crystal	space group	case	functional	remark	result
Nb3Te	Pm-3n	Se substituting for Te, 12.5% Se	r²SCAN	-	lattice parameter a 5.253 Å; avg. dopant–NN distance (12 neighbors) 2.905 Å; per-atom volume change ΔV/V0 -1.005 %
Ga4AlSb5	I-4	-	GGA-PBEsol	-	electron band mass 0.02 m_0
(100)-oriented tetragonal AlInSrTe4 surface	P4/nbm	d_slab = 4.1 Å	HSE	-	mean NN distance 2.775 Å; film thickness (nucleus to nucleus) 2.770 Å; shortest interatomic distance d_min 2.642 Å
(101)-oriented tetragonal PdGd2BaO5 surface	P4/mbm	d_slab = 8.7 Å	SevenNet-0+D3(BJ) (machine-learned potential)	-	specific surface energy 1.33 J m-2
tetragonal HfCs2BrCl4I	I4mm	-	GGA-PBEsol	doubtful	electron band mass 1.56 m_0
6H-Ta2Ba4O9	P63/m	-	PBEsol+SOC	-	calculated widest gap in the density of states around EF 4.016 eV; calculated ε(lowest unoccupied) − ε(highest occupied) 4.016 eV
rhombohedral Zn2SrBa	R3m	-	HSE12s	-	DOS near EF (about ±0.4 eV) 0.874 states/eV per atom
monoclinic ZnSr2BaF8	P2/m	neutral F vacancy defect (3-fold site), periodic cell with 36 atoms	GGA-PBEsol	-	calculated widest gap in the density of states around EF 3.649 eV; calculated ε(lowest unoccupied) − ε(highest occupied) 0.433 eV
monoclinic Al2CrMnB2	C2/m	-	r²SCAN	doubtful: it includes the strain energy of another functional's geometry	ΔHf -0.26 eV atom⁻¹
SnGe7Si4	Pm	neutral Ge vacancy (site 4 of 7), 24-atom cell, from the pure elements	r²SCAN-L	doubtful: it includes the strain energy of another functional's geometry	formation energy 2.58 eV
InGa3P2Sb2	P-4m2	neutral P-on-Sb antisite, 32-atom cell, from the pure elements	r²SCAN	-	formation energy -0.42 eV
(11-20)-oriented hexagonal PtIrMg4Si2 surface	P-6m2	d_slab = 6.3 Å	GGA-PBEsol	-	E_vac − EF 4.14 eV
Mo4W2Si3	C2	-	PET-OMat-S (machine-learned potential)	-	compression modulus 147 GPa
trigonal TaHfSSe3	P3m1	F incorporated on the S sublattice, 1/4 substitution	rVV10	doubtful: the average over energy may be far from the value at the Fermi level itself, and can even change the other way	DOS near EF (about ±0.4 eV) 0.369 states/eV per atom
tetragonal SnCaSeS	I-4m2	-	WC	-	ΔHf -1.29 eV atom⁻¹
Ga8Te4SeS3	Pm	P substituting for Te (site 4 of 4), 1 in 8	PET-OMat-S (machine-learned potential)	doubtful: it includes the strain energy of another functional's geometry	energy of substitution 0.82 eV